Calculated properties

With PBE, we obtain for Li3Cr2Zn3 (P4mm) (+1% biaxial strain in the (001) plane) a net spin moment of 0.95 μB per atom.

Calculations on ordered ScSbS1.5Te1.5 (Cm) with PET-OMat-S (machine-learned potential) yield a bulk modulus K of 20 GPa.

Calculations on ordered PbHf0.5Ti0.5O3 (P4mm) with SevenNet-l3i5+D3(BJ) (machine-learned potential) (remark: without LO-TO splitting) yield a highest Γ-point phonon frequency of 761 cm^-1.

With PBEsol, we obtain for Mo2N (I41/amd) a lattice parameter a of 4.216 Å, a lattice constant c of 7.958 Å, a crystal density of 9.669 g/cm3, an avg. NN distance r_NN of 2.074 Å, a d_min(N–first shell) of 2.074 Å and a maximum first-shell bond length around nitrogen of 2.110 Å. In the lab, it shows a = 4.204 Å (β, tetragonal) and a density of 9.3 g/cm³ (β, tetragonal).